First-principles data

YPd2Si (space group P63/mmc), (10-10) surface, 14.7 Å film | PBEsol | surface energy: 1.83 J/m²
Al₂C₂TaTi₃(112̄0) surface (space group No. 156), d_slab = 7.6 Å | r²SCAN | surface energy: 2.72 J/m²
Ni₅Si(101̄0) surface (space group No. 189), d_slab = 7.3 Å | r²SCAN+rVV10 (remark: doubtful: it includes the strain energy of another functional's geometry) | surface energy: 2.95 J/m²
MgPd₂Zr(110) surface (space group No. 123), d_slab = 6.8 Å | PBEsol | surface energy: 1.34 J/m²